Simulation summary

compound & space group & case & method & remark & result \\
\hline
VRh & P4/mmm & - & r2SCAN & - & heat of formation -0.40 eV/atom \\
Sn$_{2}$YLuBaSe & Pmmn & wavelength: 633, thickness: 10 & r2SCAN+rVV10 & - & CIE 1976 colour parameter b* 3; C* 5; solar absorptivity of a planar surface 59 %; luminous transmittance in daylight (10 nm film) 36 %; width of the hyperbolic energy window 0.25 eV; polarization contrast in reflectance at 633 nm 8 points \\
BiTeI (bismuth telluroiodide) & P3m1 & - & r2SCAN+D4 & - & exfoliation energy 12.4 meV Å⁻² \\
Lu-Sc-W-Ru compound LuSc$_{2}$WRu$_{4}$ & R$\bar{3}$m & (11$\bar{2}$0) surface plane & r2SCAN & - & vacuum work function 4.08 eV \\
silver niobium oxide AgNb$_{2}$O$_{6}$ & P2$_{1}$/c & - & r2SCAN & - & highest magnetic moment on any atom 0.47 Bohr magnetons; magnetisation μ$_{0M}$ 0.00 T; energy by which FM order is favored over the best competing order -6 meV per magnetic atom \\
Ti5O & C2/c & (21-1) surface & r2SCAN & - & vacuum work function 3.45 eV \\
copper scandium oxide CuSc$_{3}$O$_{6}$ & R$\bar{3}$ & neutral O-site vacancy & r2SCAN & - & total magnetic moment change ΔM upon vacancy formation 2 Bohr magnetons \\
dysprosium yttrium sulfide DyY$_{3}$S$_{6}$ & P2$_{1}$/m & - & HSE06 & 4f levels left out & theoretical energy gap 1.38 eV \\
scandium zirconium nitride Sc$_{5}$ZrN$_{4}$ & P2/m & - & r2SCAN+rVV10 & - & heat of formation -1.79 eV/atom \\
lithium cadmium selenide Li$_{2}$CdSe$_{2}$ & P4$_{2}$/nmc & (114) surface plane & r2SCAN+rVV10 & - & γ$_{surf}$ 0.48 J/m^2 \\
cobalt aluminum silicide Co$_{3}$Al$_{2}$Si & P$\bar{3}$m1 & (10$\bar{1}$0) surface plane & r2SCAN & - & vacuum work function 4.60 eV \\
magnesium tungsten oxide Mg$_{4}$W$_{3}$O$_{14}$ & P$\bar{1}$ & - & r2SCAN+U & - & theoretical energy gap 0.00 eV \\
Sn$_{2}$LiKO$_{2}$F$_{6}$ & Pnma & - & HSE06 & - & V/N 14.9 Å³/atom \\
TlDy15O23(O2) & P1 & (11-1) surface & r2SCAN & - & γ$_{surf}$ 1.00 J/m^2 \\
Ca$_{3}$TeSe$_{2}$ & Immm & - & HSE06 & - & theoretical energy gap 2.50 eV \\
VIr2Pt6 & P-31m & - & r2SCAN & - & shear modulus G 106 GPa; Young modulus 281 GPa \\
magnesium zinc nitride Mg$_{2}$ZnN$_{2}$ & P6$_{3}$/mmc & (10$\bar{1}$0) surface plane & r2SCAN & on (10−10), C next to Mg, H to Mg and N & r2SCAN activation energy for CH$_{4}$ dissociation from the gas phase 0.64 eV; energy barrier for CH$_{4}$ dissociation from the molecularly adsorbed state (r²SCAN) 0.79 eV; r²SCAN transition state energy for dissociative chemisorption of CH$_{4}$ 0.64 eV \\
magnesium zirconium telluride Mg$_{2}$ZrTe$_{4}$ & Cmmm & - & r2SCAN+rVV10 & - & heat of formation -0.98 eV/atom \\
manganese iridium silicide MnIrSi$_{2}$ & Fm$\bar{3}$m & - & r2SCAN & - & V/N 11.8 Å³/atom \\
LaRhO3 & Pnma & (111) surface & r2SCAN & may be polar & γ$_{surf}$ 1.71 J/m^2 \\
aluminum tin sulfide Al$_{2}$SnS$_{4}$ & I4 & - & r2SCAN+rVV10 & - & V/N 22.9 Å³/atom \\
Hf-W-Re compound Hf$_{2}$W$_{3}$Re & R$\bar{3}$m & (01$\bar{1}$2) surface plane & r2SCAN & - & γ$_{surf}$ 3.47 J/m^2 \\
Mn$_{2}$CaAsN & Cmcm & - & r2SCAN & - & heat of formation -0.87 eV/atom \\
Rh-Ta-In compound Rh$_{2}$TaIn & I4/mmm & - & r2SCAN & - & heat of formation -0.54 eV/atom \\
Mn-Co-Al compound Mn$_{3}$Co$_{4}$Al & I4/mmm & (102) surface plane & r2SCAN & - & γ$_{surf}$ 2.63 J/m^2 \\
Ni-Pd-Au compound NiPd$_{2}$Au$_{2}$ & I4/mmm & - & r2SCAN+rVV10 & - & heat of formation -0.04 eV/atom \\
cobalt palladium boride Co$_{5}$Pd$_{10}$B & I4 & (213) surface plane, slab: large & learned potential, on a structure that it relaxed and DFT didn't & - & MLIP adsorption energy of H$_{2}$O at the MLIP-relaxed geometry, without DFT relaxation -0.59 eV; MLIP adsorption energy of NH$_{3}$ at the MLIP-relaxed geometry, without DFT relaxation -0.91 eV; adsorption energy of H$_{2}$O relative to that of NH$_{3}$ from a machine-learned interatomic potential (geometry optimized with the potential, not with DFT) 0.32 eV \\
K$_{2}$Ba$_{4}$C$_{12}$H$_{7}$ & P$\bar{3}$m1 & (0001) surface plane & r2SCAN+rVV10 & - & γ$_{surf}$ 0.23 J/m^2 \\
osmium germanide OsGe & P2$_{1}$3 & (210) surface plane & r2SCAN & - & γ$_{surf}$ 1.80 J/m^2 \\
Ba6Ti3Te2O18 & Immm & (321) surface & r2SCAN & - & γ$_{surf}$ 0.81 J/m^2 \\
PmCd2F7 & I4/m & (112) surface & r2SCAN+rVV10 & - & γ$_{surf}$ 0.75 J/m^2 \\
chalcopyrite AGSe & I$\bar{4}$2d & (101) surface plane & r2SCAN+rVV10 & - & γ$_{surf}$ 0.49 J/m^2 \\